1. ordered Ba₀.₂₅Sr₀.₇₅O₂ (No. 25): AM05 (remark: doubtful: it includes the strain energy of another functional's geometry) energy of mixing from SrO2 and BaO2 in the Pnma structure 18.47 meV/atom